DFT results

| formula | case | method | remark | energy of the initial state relative to the neutral dangling bond alone, H2 in the gas and an electron at the conduction edge of Ge [eV] | energy of the transition state relative to the neutral dangling bond alone, H2 in the gas and an electron at the conduction edge of Ge [eV] |
|---|---|---|---|---|---|
| Ge3≡Ge• dangling bond near the Al$_2$O$_3$/Ge(001) interface | 0.6 Å into the Ge from interface 2, the lower (001) face of Ge against Al2O3, total charge -1, reaction: Ge-H + H in a bond of the channel → bare Ge + H2 | HISS | one path at one site in one model; the bonds that change differ from those named; not checked against measurements | 0.32 | 1.16 |